First-principles data

| crystal | symmetry | system | method | remark | result |
|---|---|---|---|---|---|
| calcium nickel phosphide (Ca2Ni12P7) | P-6 | tellurium substituting for phosphorus (9-fold site), on 1 of 14 sublattice sites | PBEsol | doubtful: the average over energy may be far from the value at the Fermi level itself, and can even change the other way | mean density of states in a window of roughly ±0.4 eV centred on EF 0.543 states/eV per atom |
| Sn3Ge7Si6 | Cm | P substituting for Ge (site 2 of 7), 1 in 14 | PBEsol | doubtful | mean density of states in a window of roughly ±0.4 eV centred on EF 0.165 states/eV per atom |
| calcium niobium nickel arsenide (Ca2NbNi3As4) | C222 | lead substituting for arsenic (site 3 of 3), on 1 of 12 sublattice sites | HSE06 | - | mean density of states in a window of roughly ±0.4 eV centred on EF 0.339 states/eV per atom |
| niobium ruthenium boride (Nb7Ru6B8) | P6/m | aluminum substituting for boron (6-fold site), on 1 of 16 sublattice sites | HSE06 | - | mean density of states in a window of roughly ±0.4 eV centred on EF 0.291 states/eV per atom |
| Cu3Au-type Cu3Pd | - | - | r2SCAN | - | mean density of states in a window of roughly ±0.4 eV centred on EF 0.351 states/eV per atom |
| fct CoPt | - | gold substituting for cobalt, on 1 of 16 sublattice sites | WC | - | mean density of states in a window of roughly ±0.4 eV centred on EF 1.186 states/eV per atom; near-EF spin polarization -58.33 %; cell spin magnetic moment 34.86 μ_B; highest spin moment of any atom 1.973 μ_B |
| WMo3Cu2Al10 intermetallic | Cmmm | niobium substituting for molybdenum (next to 12 Al), on 1 of 6 sublattice sites | r2SCAN | - | mean density of states in a window of roughly ±0.4 eV centred on EF 0.192 states/eV per atom |
| SSe4TeZr3 | P3m1 | arsenic substituting for sulfur, on 1 of 4 sublattice sites | GFN1-xTB (tight binding) | doubtful: the average over energy may be far from the value at the Fermi level itself, and can even change the other way | mean density of states in a window of roughly ±0.4 eV centred on EF 0.740 states/eV per atom |
| CHfNTa | P3m1 | - | r2SCAN | - | mean density of states in a window of roughly ±0.4 eV centred on EF 0.182 states/eV per atom |
| LaCo3CuC | P6/mmm | Ge substituting for C, 1 in 6 | LDA | - | mean density of states in a window of roughly ±0.4 eV centred on EF 1.025 states/eV per atom |
| BaAuZn2Ga intermetallic | I4mm | calcium substituting for barium, on 1 of 5 sublattice sites | HSE06 | - | mean density of states in a window of roughly ±0.4 eV centred on EF 0.393 states/eV per atom |
| L1₂-ordered AgPt3 | - | - | OFR2 | - | mean density of states in a window of roughly ±0.4 eV centred on EF 0.883 states/eV per atom |